DFT results

Task: estimate the PBE0-D3(BJ)/SMD//B3LYP-D4 result for the aqueous cleavage of the Si-Si bond of Si(SiH3)2(OH)-SiH3 (a cluster model of silicon) by HF2⁻ (3 further explicit waters, etchant at 1 mol/L, associative path) (remark: this method missed its lab check; no saddle was found, so a constrained structure stands in for it).
Answer: Gibbs energy of the second transition state relative to the separated reactants (Si-Si breaks, 25 °C) 81.6 kJ/mol

Q: What does r²SCAN-D4/SMD//B3LYP-D4 give for oxidative attack by H2O2 on the Ge–H bond of GeF3-H in water (stepwise oxidation mechanism, 3 additional explicit waters, etchant concentration 1 mol/L) (remark: this method missed its lab check; in ωB97M-V/SMD it lies below a neighboring minimum, so is no barrier from that side)?
A: The Gibbs energy of the second transition state relative to the separated reactants (H transfer, 25 °C) is 14.6 kJ/mol.